crystal & symmetry & case & functional & remark & result \\
\hline
Ge5Si7 & Cm & under biaxial strain of +0.5% in the (001) plane & GFN1-xTB (tight binding) & doubtful: the gap is so narrow that the bands may be inverted & harmonic mean of the directional hole effective masses 0.239 m₀ \\
Cu2GaAlO4 & P-3m1 & - & GGA-PBEsol & doubtful & harmonic mean of the directional hole effective masses 7.835 m₀ \\
Al5P2As3 & R3m & - & GGA-PBEsol & - & harmonic mean of the directional hole effective masses 0.271 m₀ \\
lead zirconate titanate 50/50 & P4mm & -3.6% (100) biaxial strain, out-of-plane dimension fixed & GGA-PBE & - & harmonic mean of the directional hole effective masses 0.468 m₀; energy difference ΔE with respect to the unstrained lattice 26.82 meV per atom; average in-plane normal stress (+ tensile, − compressive) -8.965 GPa \\
GeSiS2Se2 & C2 & uniaxial [001] strain of +1% & LDA & - & harmonic mean of the directional hole effective masses 0.980 m₀; energy difference ΔE with respect to the unstrained lattice 0.142 meV per atom; uniaxial stress (tension positive) 0.249 GPa \\
magnesium orthogermanate & P-3m1 & - & r²SCAN & - & harmonic mean of the directional hole effective masses 4.696 m₀ \\
YSc3O6 & R3 & - & GGA-PBE & - & harmonic mean of the directional hole effective masses 1.118 m₀ \\
Sc2AlGaN4 & P3m1 & uniaxial [1-100] strain of -3.6% & GGA-PBEsol & doubtful & harmonic mean of the directional hole effective masses 0.675 m₀ \\
orthorhombic Ca2Si & Pnma & -3% uniaxial strain along [010], other dimensions held & LDA (VWN) & doubtful: the gap is so narrow that the bands may be inverted & harmonic mean of the directional hole effective masses 0.457 m₀ \\
MgHg2BeS4 & P3m1 & - & GGA-PBEsol & doubtful: the gap is so narrow that the bands may be inverted & harmonic mean of the directional hole effective masses 0.273 m₀ \\
Rb4Pd3Ni3S8 & C2 & +2% (001) biaxial strain, out-of-plane dimension fixed & r²SCAN & doubtful & harmonic mean of the directional hole effective masses 2.756 m₀ \\
Pb4SSeTe2 & Pmm2 & - & r²SCAN & - & harmonic mean of the directional hole effective masses 0.132 m₀ \\
MgCdSn2O6 & R3 & - & GGA-PBE & - & harmonic mean of the directional hole effective masses 2.196 m₀ \\
YSc2BN4 & Cm & at 6 GPa & GGA-PBEsol & - & harmonic mean of the directional hole effective masses 0.705 m₀ \\
GeBi3SbTe7 & P3m1 & - & r²SCAN & - & harmonic mean of the directional hole effective masses 0.149 m₀ \\
α-sodium aluminum dioxide & - & uniaxially strained by +1% along [1-100], zero transverse strain & GGA-PBEsol & doubtful & harmonic mean of the directional hole effective masses 2.192 m₀ \\
GeHfO4 & F-43m & - & GGA-PBE & doubtful & harmonic mean of the directional hole effective masses 2.648 m₀ \\
LaAlTa2O8 & C2 & under biaxial strain of -1% in the (100) plane & GGA-PBE & doubtful & harmonic mean of the directional hole effective masses 1.639 m₀ \\
Ga3AlB2N6 & Amm2 & at 2 GPa & rev-vdW-DF2 & doubtful & harmonic mean of the directional hole effective masses 0.603 m₀ \\
Sn3TeSe3S2 & R3 & - & r²SCAN & - & harmonic mean of the directional hole effective masses 1.006 m₀ \\
Ga4TeSe3 & P3m1 & +2.25% shear strain between [1-100] and [0001] & PBE+D3(BJ) & - & harmonic mean of the directional hole effective masses 0.150 m₀; energy difference ΔE with respect to the unstrained lattice 0.410 meV per atom; shear stress component 0.227 GPa \\
Pb2SnTiO6 & P4mm & - & r²SCAN & - & harmonic mean of the directional hole effective masses 0.615 m₀ \\
Mg3HgSTe3 & Pmm2 & uniaxial [100] strain of +0.5% & LAK & - & harmonic mean of the directional hole effective masses 0.465 m₀ \\
InAlN2 & Cm & +1.6% (001) biaxial strain, out-of-plane dimension fixed & GGA-PBE & - & harmonic mean of the directional hole effective masses 0.476 m₀ \\